rev-vdW-DF2 predicts that the dissociation of adsorbed RhCl₃ into adsorbed RhCl₂ and Cl on O-precovered Rh(111) (9.9 O atoms per nm²) (periodic surface cell of 1.01 square nanometres) (remark: the layer rearranges into a higher form than its reference, and a lower one may exist; the search may have missed a lower arrangement of the layer) has a Rh-Cl separation at the saddle point for the dissociating bond of 2.81 Å, an imaginary frequency of the transition state (magnitude, rigid slab) of 70 cm-1, a net atomic Bader charges summed over the adsorbate in the transition state of -0.19 e and a change in forward activation energy on including zero-point energy of -0.03 eV. optB88-vdW//rev-vdW-DF2 predicts that the reaction Al(N(CH3)2)(iPr-amd)* → Al(N(CH3)2)* + iPr-amd* on Al-terminated NiAl(100) (iPr-amd: N,N'-diisopropylacetamidinate) (remark: this method puts whole depositions too far uphill) has a surface reaction energy ΔE, each adsorbate in its own cell of -0.46 eV. r²SCAN predicts that P_Ga at the Ga core of the 30° Shockley partial dislocation in cubic gallium arsenide [F4̄3m] (Burgers vector 1/6⟨112⟩, line along ⟨110⟩, glide plane (111), core structure: glide set, with its core atoms paired along the line, one defect per 16.0 Å of line) (remark: this method missed its lab check in Si) has an Eb to the dislocation (q = 0, Eb > 0 attractive) of 1.42 eV. rev-vdW-DF2 predicts that N₂H₄* → 2 NH₂* on C₂H₅-precovered Ru(0001) (5.9 C₂H₅/nm²) (periodic surface cell of 1.02 square nanometres) (remark: not checked against measurements) has a surface reaction energy ΔE, each adsorbate in its own cell of -1.45 eV. ωB97M-V/SMD//B3LYP-D4 with 12 explicit outer waters predicts that the aqueous equilibrium [Hf(OH)4(H2O)2] + C5H2F6O2 ⇌ [Hf(C5HF6O2)(OH)3(H2O)] + 2 H2O (ligand, in any protonation state: hexafluoroacetylacetonate) (remark: not checked against measurements, and ωB97M-V/SMD's mean absolute error on binding constants is 2.5 log units) has a log K at 25 °C of 9.8 and a standard-state reaction Gibbs free energy (25 °C) of -56.1 kJ/mol. r²SCAN gives F-43m GaP containing 7.7×10²⁰ cm⁻³ of Si_Ga defects (3.12% of Ga sites) (non-SOC calculation, ordered array of neutral impurities, host at its undoped r2SCAN lattice constants) (remark: not checked against measurements) an EF relative to the CB edge (undoped host, rigid bands, equal number of added electrons) of 0.215 eV and a rigid-band density of states at the Fermi level of the undoped host at the same electron concentration of 6.6e+21 per eV per cm³. r2SCAN-D4/SMD//B3LYP-D4 with 12 explicit outer waters gives the proton-assisted ligand exchange of aqueous [NbO(OH)₃(H₂O)₂] with Br⁻ ([NbO(OH)₃(H₂O)₂] + Br⁻ + H⁺ ⇌ [NbOBr(OH)₂(H₂O)₂] + H₂O) (remark: not checked against measurements, and ωB97M-V/SMD's mean absolute error on binding constants is 2.5 log units) a log K at 25 °C of -2.7. HSE predicts that nitrogen vacancy (V_N) in the vicinity of the Si₃N₄/GaN(11̄00) interface (1.3 Å from interface 2 in a-Si₃N₄, coordinated by 3 Si) (remark: one site in one model; a metastable level; the defect moves or rebonds away from this site; not converged with the cell's size; this method missed its lab check) has a thermodynamic transition level ε(+2/+1) relative to the valence band maximum of amorphous Si₃N₄ of 0.86 eV and an EC − Et (+2/+1, a-Si₃N₄) of 3.58 eV. binary-encounter-Bethe (BEB) theory on G0W0 levels//ωB97X-D3(BJ) gives gaseous SiH(OEt)3 (name: triethoxysilane) (remark: not checked against measurements) an electron-impact TICS at 12 eV of 0.352 Å², an electron-impact TICS at 15 eV of 2.41 Å², an electron-impact TICS at 20 eV of 7.86 Å², an electron-impact TICS at 30 eV of 16.3 Å², an electron-impact TICS at 50 eV of 23.7 Å² and an electron-impact TICS at 70 eV of 25.6 Å². HSE gives a pair made of a sulfur substitutional on oxygen and a vacant oxygen site in low quartz (silica) (charge +1, spin 1/2, about C1 symmetry, nucleus: Si with 3 O at 1.61 to 1.62 Å and 1 S at 2.10 Å, 3.45 Å from the atom with the most spin) (remark: this charge is never the stable one; the isotropic part lacks core polarization) an isotropic hyperfine interaction with the ²⁹Si nucleus of -31.7 MHz and an anisotropic ²⁹Si hyperfine constant b (A∥ = a + 2b) of -2.21 MHz. rev-vdW-DF2//r2SCAN+rVV10 predicts that the reaction O(surface) + H2S(g) → S(surface) + H2O(g) on rearranged form of bare monoclinic ZrO2(001), after replacing 0.9 O per nm² by S (in-plane supercell area: 1.07 nm2) (remark: not checked against measurements) has an average reaction energy from zero to this coverage of -0.26 eV. HSE06 on r2SCAN geometries predicts that an O atom (bonded to 2 In and 2 Zn; 3.26 Å from the defect) at an O vacancy (charge 0; the missing O was bonded to 2 In and 2 Zn; nearest metals In at 1.5 Å, In at 2.0 Å, Zn at 2.5 Å, Zn at 2.9 Å and Zn at 3.0 Å) in indium zinc oxide (amorphous, 1 In per 3 Zn) (remark: such values missed their lab check; a learned potential made the glass; includes a lasting rearrangement of the glass) has a ¹⁷O quadrupolar coupling constant C_Q of 2.16 MHz. r²SCAN gives polar o-HfO₂ co-doped with cation-site Al (3.12%) and anion-site H (1.56%) (unstressed, a single quasi-random Hf₃₁AlO₆₃H supercell, uniform P reversal in which polar and spacer layers trade places) (remark: not checked against measurements; another path to the same state is lower) a ferroelectric switching energy barrier of 67.1 meV per formula unit. RPBE//r2SCAN+rVV10 gives the etch step (*N)2(*NH)Si(OH) + HF(g) + H2O(g) → (*N)2SiF(OH)···*NH2 + H2O(g) (HF adding across the Si-N back bond (to *NH), with H2O as the proton's relay) on β-Si₃N₄(0001) (NH₂: 6.0 nm⁻², NH: 6.0 nm⁻²) (lateral cell size: 1.50 nm²) (remark: not checked against measurements; a proton is already shared or passed in the adsorbed state) a pre-reaction coadsorption energy of the two molecules (negative values indicate binding) of -0.62 eV. r2SCAN+rVV10 predicts that the band of the C-O stretch of CO bonded to Mo (the lower in wavenumber of 2 such; 4 modes per cell) at the reacting site after the step Mo(CO)6 → Mo(CO)5* + CO* on bare Al(111) (1.1 nm² cell) (remark: not checked against measurements; the product may have lower forms) has an infrared intensity I⊥ (per cell, field perpendicular to the surface plane) of 63 km/mol. r2SCAN + T-matrix gives a sulfur substitutional on oxygen in α-beryllium oxide (zero net charge) (remark: not checked against measurements) a lowest resonant phonon-scattering frequency, sharp or broad, from the scattering phase shifts of 9.0 THz. HSE gives a palladium substitutional on aluminum in wurtzite aluminum nitride [P6₃mc] (charge +2, spin 1/2, about Cs symmetry, nucleus: Al with 4 N at 1.86 to 1.95 Å, 3.21 Å from the atom with the most spin, mean of 2 alike) (remark: the isotropic part lacks core polarization) an aluminum-27 A-tensor principal value closest to zero of 6.12 MHz, an intermediate-magnitude principal value of the ²⁷Al hyperfine tensor of 6.42 MHz and a largest-magnitude principal value of the ²⁷Al hyperfine tensor of 9.44 MHz. transition-state theory with Eckart tunneling on ωB97M-V//ωB97X-D3(BJ) gives the gas-phase protolysis SiH3N(CH3)2 + CH3CH2OH → SiH3OCH2CH3 + HN(CH3)2 (remark: this method missed its lab check on rates) a log10 P_rxn (per collision, T = 100 °C, high-pressure limit) of -13.3, a log10 P_rxn (per collision, T = 200 °C, high-pressure limit) of -11.9, a log10 P_rxn (per collision, T = 300 °C, high-pressure limit) of -10.9 and a log10 P_rxn (per collision, T = 400 °C, high-pressure limit) of -10.2. harmonic transition-state theory on rev-vdW-DF2 predicts that the reaction CH2C(O)CHCHCHC* + O* → CH2C(O)CCHCHC* + OH* on Pt(111) (remark: this method missed its lab check on barriers) has a log10 of the forward rate coefficient in s⁻¹ per surface site at 200 °C, for unit coverages of the reactants of 2.3, a log10 of the forward rate coefficient in s⁻¹ per surface site at 300 °C, for unit coverages of the reactants of 4.3, a log10 of the forward rate coefficient in s⁻¹ per surface site at 400 °C, for unit coverages of the reactants of 5.7 and a log10 of the backward rate constant in site⁻¹ s⁻¹ at 300 °C and unit coverages of 4.7. PBEsol on HSE06 geometries predicts that a pair made of a sulfur substitutional on carbon and a titanium substitutional on silicon in 4H-silicon carbide [P6₃mc] (4H polytype, charge 0, spin 1, on the quasi-cubic site of C and the quasi-cubic site of Si, about C3v symmetry, nucleus: S with 3 Si at 2.16 to 2.17 Å and 1 Ti at 2.31 Å, part of the defect, 2.31 Å from the atom with the most spin) has an e²Qq/h of ³³S of 8.35 MHz and a net spin within the atom's Voronoi cell of 0.121 electrons. r2SCAN molecular dynamics predicts that one impact of a neutral 15 eV Ar atom on (2×1)-O phase on Mo(110), with half a monolayer of O in threefold hollow sites (normal incidence, aimed 0.1 Å from the highest Mo atom, on a line passing 1.77 Å from O 1.1 Å above the top and 1.78 Å from O 1.1 Å above the top, slab at 0 K, at the moment of greatest force on the projectile) (remark: one trajectory, not a mean) has an instantaneous force on the projectile of 33.2 eV/Å, a projectile distance to the closest molybdenum atom of 1.74 Å, a depth of the projectile relative to the highest host atom (positive below, negative above) of -1.63 Å and an instantaneous projectile kinetic energy of 1.72 eV. r²SCAN predicts that an H atom (neighbours In at 1.73 Å (which has 4 O); nearest O at 2.47 and 2.52 Å) at an O vacancy with one H 2.9 Å away (charge -1; as H on metal; the missing O was bonded to 2 In, 1 Ga and 1 Zn; the metals nearest to the vacant site are Ga at 1.6 Å, In at 1.9 Å, Zn at 2.3 Å, In at 2.3 Å and Zn at 3.0 Å) in amorphous In-Ga-Zn oxide (In:Ga:Zn = 2:1:1) (remark: such values missed their lab check, which had only other elements; a learned potential made the glass; it may ionize in a larger cell; metals trap two of the electrons, and in HSE06 such forms are almost never as stable as charge +1) has a ²H QCC (C_Q) of 0.060 MHz and an electric-field-gradient (EFG) asymmetry η of 0.09. r2SCAN on HSE06 geometries gives a pair made of a fluorine substitutional on oxygen and an yttrium substitutional on hafnium in monoclinic hafnia (defect charge +1, S = 1/2, O position (3 × Hf, d_avg = 2.08 Å), ~C1 point symmetry) a total spin population on the F atoms of 0.00 electrons, a total spin population on the Hf atoms of -0.04 electrons, a total spin population on the O atoms of 1.04 electrons and a total spin population on the Y atoms of 0.00 electrons. RPBE on r2SCAN geometries predicts that migration of the tantalum interstitial in cubic ruthenium monosilicide [Pm3̄m] (remark: not checked against measurements; a lower path may be missing) has an activation energy for migration in three dimensions of 2.47 eV, a highest saddle-point energy along the Ta diffusion path relative to bulk Ta of 8.84 eV and a direct interstitial hopping barrier (no intermediate substitutional configuration) of 1.10 eV.